DFT results

compound	space group	case	theory	remark	electron effective mass [electron masses]
Th<sub>2</sub>S<sub>2</sub>SeH<sub>2</sub>	R-3m	atomically thin sheet, 3-layer stack	HSE06+D3(BJ)	doubtful: the result may have an error that comes from the set-up or the analysis	0.60
Pb5S2I6	C2/m	sheet, 1 layer	HSE12s	-	0.40